{"compound": "TS2 structure on the Si–O cleavage pathway of Si(OH)₂F-OSiH₃ (a molecular model of SiO₂) reacting with H₃PO₄ in water", "system": "no further explicit waters, etchant at 1 mol/L, associative path; at this point: H transfer", "method": "B3LYP-D4/C-PCM", "d(Si–O) for the bond to the leaving group [Å]": 1.803, "modulus of the imaginary frequency ωi [cm⁻¹]": 409}
{"compound": "gas-phase reaction SiHCl₂OCH₃ + CH₃OH → SiCl₂(OCH₃)₂ + H₂", "method": "ωB97X-D3(BJ)", "distance between the newly bonded Si and O atoms in the first product [Å]": 1.61, "MBO(Si–O) for the new bond in the first product": 1.29, "Si Hirshfeld charge (first product) [e]": 0.46, "length of the new H-H bond in the second product [Å]": 0.76, "Mayer bond order between the two newly bonded H atoms of the second product": 1.00}
{"compound": "first transition state in the aqueous cleavage of the Si-O bond of Si(OH)3-OPO(OH)2 (a cluster model of phosphosilicate glass) by HF with HCl", "system": "3 further explicit waters, etchant at 1 mol/L, its parts already together, associative path; at this point: Si-F forms and H transfer", "method": "B3LYP-D4/C-PCM", "d(Si–O) for the bond to the leaving group [Å]": 1.666, "modulus of the imaginary frequency ωi [cm⁻¹]": 162, "forming Si–F bond distance [Å]": 2.139, "entering group–reaction centre–leaving group angle [degrees]": 83}
{"compound": "2nd intermediate of Si-O scission in SiO₂ wet etching (etchant HF, water solvent, cluster model Si(OH)F₂-OSiH₃)", "system": "no further explicit waters, etchant at 1 mol/L, associative path; at this point: adduct", "method": "B3LYP-D4/C-PCM", "d(Si–O) for the bond to the leaving group [Å]": 1.961}
{"compound": "transition-state structure for vapor-phase formation of Si(OCH₃)₂(CH₂CH₂CH₃)(NHSiH₂NHSiH₂OCH₃) from Si(OCH₃)₃(CH₂CH₂CH₃) and cyclo-(NHSiH₂NHSiH₂)", "system": "singlet path, step 2 of 2; second reactant: a molecular model of a silazane ring of two Si; surface modeled: silicon nitride", "method": "ωB97X-D3(BJ)", "r_Si–O (bond cleaved in the reaction) [Å]": 1.92, "Mayer bond order (MBO) of the Si–O bond cleaved during the reaction": 0.56, "r_Si–N (bond cleaved in the reaction) [Å]": 2.09, "Mayer bond order (MBO) of the Si–N bond cleaved during the reaction": 0.53, "Si–N distance (bond formed in the reaction) [Å]": 1.87, "MBO(Si–N) for the bond formed during the reaction": 0.84}
{"compound": "fourth transition state in the aqueous cleavage of the Si-O bond of Si(OH)3-OAs(OH)2 (a cluster model of arsenic-doped oxide) by HF with HCl", "system": "3 further explicit waters, etchant at 1 mol/L, its parts already together, associative path; at this point: Si-O breaks", "method": "B3LYP-D4/C-PCM", "d(Si–O) for the bond to the leaving group [Å]": 2.356, "modulus of the imaginary frequency ωi [cm⁻¹]": 88}
{"compound": "the first transition state in the aqueous cleavage of the Si-O bond of Si(OH)2F-OSiH3 (a cluster model of SiO2) by OH⁻", "system": "4 further explicit waters, etchant at 1 mol/L, associative path; at this point: Si-O forms and 2 H transfers", "method": "B3LYP-D4/C-PCM", "d(Si–O) for the bond to the leaving group [Å]": 1.653, "modulus of the imaginary frequency ωi [cm⁻¹]": 125, "forming Si–O bond distance [Å]": 2.127, "entering group–reaction centre–leaving group angle [degrees]": 84}
{"compound": "second transition state in the aqueous cleavage of the Si-O bond of Si(C6H5)(OH)2-OSiH3 (a cluster model of a low-k film or a silane's monolayer) by acid hydrolysis with H3O⁺", "system": "3 further explicit waters, etchant at 1 mol/L, associative path; at this point: Si-O breaks and H transfer", "method": "B3LYP-D4/C-PCM", "d(Si–O) for the bond to the leaving group [Å]": 2.097, "modulus of the imaginary frequency ωi [cm⁻¹]": 494}